Computed values

compound & space group & system & method & remark & substitution energy [eV] \\
\hline
tetragonal CoPt$_{2}$ & I4/mmm, no. 139 & Pd substitutional on Pt (Pd$_{Pt}$), substitution level 1/18 & MACE-MPA-0 (machine-learned potential) & - & 0.11 \\
ZrGe2N4 & R3m & Sb substituting for Ge (3-fold site), 1 in 8 & OFR2 & doubtful: it includes the strain energy of another functional's geometry & 1.41 \\
Zr5Si3N & P63/mcm & Sb substituting for Si, 1 in 12 & rVV10 & doubtful: it includes the strain energy of another functional's geometry & 0.69 \\
tetragonal AgIn$_{4}$AlTe$_{8}$ & P$\bar{4}$2m, no. 111 & Bi substitutional on Te (Bi$_{Te}$) (next to 1 Ag and 2 In), substitution level 1/16 & GGA-PBEsol & - & 0.94 \\
LaZnIn & P63mc & Cd substituting for In, 1 in 8 & vdW-DF2 & doubtful: it includes the strain energy of another functional's geometry & 0.37 \\
trigonal BaTlAs & P3m1, no. 156 & Pt substitutional on Tl (Pt$_{Tl}$), substitution level 1/9 & r2SCAN+D3(BJ) & doubtful: it includes the strain energy of another functional's geometry & 0.33 \\
orthorhombic SnSb$_{3}$ & Pmm2, no. 25 & Bi substitutional on Sb (Bi$_{Sb}$) (next to 2 Sb and 4 Sn), substitution level 1/24 & GGA-PBEsol & doubtful & 0.12 \\
rhombohedral Pd$_{3}$AuSn$_{2}$Sb$_{6}$ & R$\bar{3}$, no. 148 & Cd substitutional on Pd (Cd$_{Pd}$), substitution level 1/6 & BLYP & doubtful: it includes the strain energy of another functional's geometry & 1.33 \\
OII-hafnia & - & Sr substitutional on Hf (Sr$_{Hf}$), substitution level 1/16 & GGA-PBEsol & - & 7.08 \\
tetragonal CoNi$_{2}$Cu & P4/mmm, no. 123 & Au substitutional on Cu (Au$_{Cu}$), substitution level 1/8 & SevenNet-0 (machine-learned potential) & - & 0.03 \\
post-perovskite calcium iridate & - & Fe substitutional on Ir (Fe$_{Ir}$), substitution level 1/6 & r2SCAN+rVV10 & doubtful: it includes the strain energy of another functional's geometry & -1.93 \\
Ir2AuTe4 & Fd-3m & Br substituting for Te, 1 in 32 & r2SCAN+SOC & doubtful: it includes the strain energy of another functional's geometry & 0.55 \\
Ti3SnO8 & P2 & S substituting for O (site 2 of 4), 1 in 16 & GGA-PBEsol & - & 4.30 \\
orthorhombic silver thiophosphate & Pmn2$_{1}$, no. 31 & Sn substitutional on Ag (Sn$_{Ag}$) (site 1 of 2), substitution level 1/12 & GGA-PBEsol & - & 0.51 \\
cubic BaScO$_{3}$ & Pm$\bar{3}$m, no. 221 & Bi substitutional on Sc (Bi$_{Sc}$), substitution level 1/8 & PET-OMAD-S (machine-learned potential) & - & 3.81 \\
Hf3ZrTiN5 & R3m & As substituting for N (site 2 of 5), 1 in 20 & r²SCAN & doubtful & 5.28 \\
Sc2TiO5 & Cmc21 & Mn substituting for Sc (site 1 of 2), 1 in 12 & GGA-PBEsol & - & 5.33 \\
monoclinic TiAu$_{4}$ & C2/m, no. 12 & Ru substitutional on Ti (Ru$_{Ti}$), substitution level 1/6 & GGA-PBEsol & - & 3.25 \\
Hg2GeSiAs4 & I-4 & Ag substituting for Hg (site 1 of 2), 1 in 8 & GGA-PBEsol & - & 0.47 \\
orthorhombic MgCd$_{3}$SeTe$_{3}$ & Amm2, no. 38 & Br substitutional on Se (Br$_{Se}$), substitution level 1/4 & AM05 & doubtful: it includes the strain energy of another functional's geometry & 0.71 \\
tetragonal ZnNi$_{2}$Se$_{4}$ & I4$_{1}$/amd, no. 141 & Ga substitutional on Zn (Ga$_{Zn}$), substitution level 1/4 & HSE & doubtful: it includes the strain energy of another functional's geometry & 0.05 \\
LaScIn & P4/nmm & Cd substituting for In, 1 in 8 & r²SCAN & - & 0.78 \\
Mg2Sc3Ni3 & P63/mcm & Au substituting for Ni, 1 in 12 & r²SCAN & - & -1.02 \\
tetragonal Al$_{2}$BAs$_{3}$ & I$\bar{4}$m2, no. 119 & Si substitutional on B (Si$_{B}$), substitution level 1/5 & r²SCAN & - & -0.34 \\